{"compound": "WTiSiGe3", "space_group": "#5", "method": "PBEsol", "electronic density of states near the Fermi level (within about 0.4 eV) [states/eV per atom]": 0.430}